DFT results

We ran r2SCAN+rVV10 on Cl<sub>8</sub>In<sub>2</sub>RbTa in P2/m, monoclinic and found that its average Bader volume of Rb is 28.7 Å^3, its average Bader volume of In is 30.4 Å^3, its average Bader volume of Ta is 11.0 Å^3 and its average Bader volume of Cl is 31.7 Å^3.
We ran r2SCAN meta-GGA on In<sub>8</sub>Sn<sub>2</sub>Zn in C2/m, monoclinic and found that its average Bader volume of Zn is 19.6 Å^3, its average Bader volume of In is 25.8 Å^3 and its average Bader volume of Sn is 28.6 Å^3.